hydrogen-passivated silicon (001) 2×1 surface at −1.5% strain parallel to the surface, neutral S atom on Si's site, 2.29 nm² slab cell | HSE06-D3(BJ)//r²SCAN+rVV10 (remark: r2SCAN+rVV10 missed its lab check; its electronic state is in doubt) | segregation energy from the ninth atomic layer to the top atomic layer, with that site's H released to the gas as ½ H2, negative if favourable: -1.34 eV